LiAlC (P4/nmm) was studied in r²SCAN+rVV10, where its net spin moment equals 0.00 Bohr magnetons per atom. Na2ZnAs (Cmcm) was studied in PBE, where its net spin moment equals 0.00 Bohr magnetons per atom. Within r²SCAN+U+rVV10, K2NiFeCl6 (P21/c) is found to have a net spin moment of 0.00 Bohr magnetons per atom. Within PBEsol, Tl3(CO3)Cl (Cm) is found to have a net spin moment of 0.00 Bohr magnetons per atom. Cs3AsCl6 (R-3c) was studied in r2SCAN, where its net spin moment equals 0.00 Bohr magnetons per atom. Within r2SCAN, NaScTi2O6 (Pmc21) is found to have a net spin moment of 0.00 Bohr magnetons per atom. TlCrHfSe4 (P2/m) was studied in r2SCAN, where its net spin moment equals 0.00 Bohr magnetons per atom. Within PBE, KSbSe2 (C2/c) is found to have a net spin moment of 0.00 Bohr magnetons per atom. Within r2SCAN, AsP3 (R3) is found to have a net spin moment of 0.00 Bohr magnetons per atom. CuHg2InTe4 (I-42m) was studied in r2SCAN, where its net spin moment equals 0.00 Bohr magnetons per atom. Within r2SCAN, HoInH (P4/mmm) (remark: 4f moments left out) is found to have a net spin moment of 0.16 Bohr magnetons per atom. Cs5FeO4 (Cmc21) was studied in r²SCAN+rVV10 (remark: the magnetic order is undecided), where its net spin moment equals 0.00 Bohr magnetons per atom. TlCa2LuO5 (Cmc21) was studied in r2SCAN, where its net spin moment equals 0.00 Bohr magnetons per atom. NaNiFeO4 (P2/m) was studied in r2SCAN (remark: the magnetic order is undecided), where its net spin moment equals 0.43 Bohr magnetons per atom. layered LiRhO2 (R-3m) was studied in r2SCAN, where its net spin moment equals 0.00 Bohr magnetons per atom. LiZrNF2 (P3m1) was studied in rev-vdW-DF2, where its net spin moment equals 0.00 Bohr magnetons per atom. RaCd2As2 (Pnma) was studied in HSEsol, where its net spin moment equals 0.00 Bohr magnetons per atom. Within r²SCAN+rVV10, MnIBr (P3m1) is found to have a net spin moment of 0.00 Bohr magnetons per atom. Cs2NaAgCl6 (I4/mmm) was studied in r²SCAN+rVV10, where its net spin moment equals 0.00 Bohr magnetons per atom. La3SbSe2 (I4/mmm) was studied in r²SCAN+rVV10, where its net spin moment equals 0.00 Bohr magnetons per atom. Within r2SCAN, Ba2Cr3RuAs4 (C2/m) is found to have a net spin moment of 0.00 Bohr magnetons per atom. Within r²SCAN+rVV10, La6N2TeI2 (C2/m) is found to have a net spin moment of 0.00 Bohr magnetons per atom. Within r2SCAN, KMgAlF6 (P4/nmm) is found to have a net spin moment of 0.00 Bohr magnetons per atom. CaPbF4 (P4/mmm) was studied in r2SCAN, where its net spin moment equals 0.00 Bohr magnetons per atom.